Within DFT-LDA, Ir substituting for Sr (6-fold site) in Sr3SiO5 (P4/ncc) (1 in 12) is found to have a net μ_spin per cell of 0.999 μB and a maximum site-projected spin moment of 0.667 μB.
Within HSE, substitutional vanadium on the Mo site (site 2 of 3) in trigonal TaMo3Se6Te2 (P3m1, #156) (1 in 9) (remark: doubtful: the run may have ended in a false, metastable or unconverged electronic or spin state) is found to have a net μ_spin per cell of 0.699 μB and a maximum site-projected spin moment of 1.264 μB.
Within GGA-PBEsol, substitutional Sb on the Cd site (SbCd) (next to 1 Se and 3 Te) in orthorhombic Cd3ZnSeTe3 (Pmm2, #25) (1 in 12) (remark: doubtful: the moment doesn't fit the electron count, so bands are partly filled on this k-mesh) is found to have a net μ_spin per cell of 0.750 μB and a maximum site-projected spin moment of 0.215 μB.
The neutral K vacancy (VK) in triclinic K2B2S7 (P-1, #2) (44-atom cell) was studied in DFT-LDA (remark: doubtful: the moment doesn't fit the electron count, so bands are partly filled on this k-mesh), where its net μ_spin per cell equals 0.586 μB and its maximum site-projected spin moment equals 0.076 μB.
Bi substituting for Te in WMoS3Te (R3m) (1 in 4) was studied in HSE06+D3(BJ) (remark: doubtful), where its net μ_spin per cell equals 0.000 μB and its maximum site-projected spin moment equals 0.003 μB.
Within HSE, neutral interstitial O (O_{i}) in rhombohedral lanthanum cobalt copper oxide (La2CoCuO6) (R-3, #148) (40-atom cell) is found to have a net μ_spin per cell of 8 μB.
The neutral Al vacancy (VAl) in rhombohedral InAlAsSb (R3m, #160) (28-atom cell) was studied in GGA-PBEsol (remark: doubtful: the moment doesn't fit the electron count, so bands are partly filled on this k-mesh), where its net μ_spin per cell equals 0.505 μB and its maximum site-projected spin moment equals 0.043 μB.
Substitutional Al on the Ni site (AlNi) (next to 4 Ir and 8 Ni) in tetragonal intermetallic IrRhNi2 (P4mm, #99) (1 in 16) was studied in r²SCAN (remark: doubtful), where its net μ_spin per cell equals 11.6 μB.
Within WC, the neutral Cl vacancy (VCl) in tetragonal Li2ClBr (P-4m2, #115) (32-atom cell) is found to have a net μ_spin per cell of 1 μB and a maximum site-projected spin moment of 0.022 μB.
Ca substituting for W in BaWO4 (C2/c) (1 in 4) was studied in r²SCAN, where its net μ_spin per cell equals 4 μB and its maximum site-projected spin moment equals 0.890 μB.
Within r²SCAN, substitutional As on the S site (AsS) (site 2 of 3) in wurtz-stannite Ag2CdGeS4 (1 in 16) is found to have a net μ_spin per cell of 1 μB and a maximum site-projected spin moment of 0.293 μB.
Substitutional Lu on the Sr site (LuSr) in cubic double perovskite Sr2AlNbO6 (1 in 8) was studied in HSE (remark: doubtful), where its net μ_spin per cell equals 1 μB.
Within r²SCAN, P substituting for Sb (5-fold site) in USb2 (P4/nmm) (1 in 16) (remark: doubtful: the result may have an error that comes from the set-up or the analysis) is found to have a net μ_spin per cell of 0.214 μB.
Br substituting for Se (site 3 of 8) in Hf2ZrSnSe8 (P3m1) (1 in 24) was studied in GGA-PBEsol (remark: doubtful), where its net μ_spin per cell equals 0.000 μB and its maximum site-projected spin moment equals 0.000 μB.
Within HLE16, Ni substituting for Si in MgCu2SiS4 (Pmn21) (1 in 4) (remark: doubtful: the moment doesn't fit the electron count, so bands are partly filled on this k-mesh) is found to have a net μ_spin per cell of 2.378 μB and a maximum site-projected spin moment of 1.133 μB.
Within rVV10, the neutral Mo vacancy (VMo) (next to 3 Se and 3 Te) in hexagonal Mo2SSe2Te (P-6m2, #187) (36-atom cell) is found to have a net μ_spin per cell of 0.085 μB and a maximum site-projected spin moment of 0.017 μB.
Within N12, substitutional Zn on the In site (ZnIn) (site 2 of 2) in rhombohedral gadolinium indium oxide (Gd3InO6) (R-3, #148) (1 in 4) is found to have a net μ_spin per cell of 83 μB and a maximum site-projected spin moment of 6.736 μB.
Bi substituting for Ge in thortveitite-type Sc2Ge2O7 (C2/m) (1 in 6) was studied in r²SCAN, where its net μ_spin per cell equals 1 μB and its maximum site-projected spin moment equals 0.241 μB.
Within GGA-PBEsol, neutral interstitial Ca (Ca_{i}) in cubic calcium zirconium selenide (Ca6ZrSe8) (Fm-3m, #225) (30-atom cell) (remark: doubtful: the moment doesn't fit the electron count, so bands are partly filled on this k-mesh) is found to have a net μ_spin per cell of 0.577 μB and a maximum site-projected spin moment of 0.269 μB.
Substitutional C on the O site (CO) (site 1 of 2) in tetragonal zinc tantalum oxide (ZnTa2O6) (P4_2/mnm, #136) (8.33% C) was studied in mBJ, where its net μ_spin per cell equals 2 μB and its maximum site-projected spin moment equals 0.789 μB.
Substitutional Al on the S site (AlS) in rhombohedral gallium sulfide (GaS) (R-3m, #166) (1 in 26) was studied in r²SCAN, where its net μ_spin per cell equals 1 μB and its maximum site-projected spin moment equals 0.143 μB.
Within vdW-DF-cx, substitutional Au on the Pt site (AuPt) in orthorhombic rhodium platinum zinc oxide (RhPt2ZnO6) (Cmmm, #65) (1 in 6) (remark: doubtful: the k-mesh, or the interpolation on it, may be too coarse) is found to have a net μ_spin per cell of 0.001 μB and a maximum site-projected spin moment of 0.001 μB.
Within r2SCAN+rVV10, substitutional Ge on the Al site (GeAl) in normal spinel MgAl2O4 (1 in 16) is found to have a net μ_spin per cell of 1 μB and a maximum site-projected spin moment of 0.355 μB.
Within SCAN+rVV10, Be substituting for B in Li2AlBS4 (I-4) (1 in 8) (remark: doubtful: the moment doesn't fit the electron count, so bands are partly filled on this k-mesh) is found to have a net μ_spin per cell of 0.750 μB and a maximum site-projected spin moment of 0.054 μB.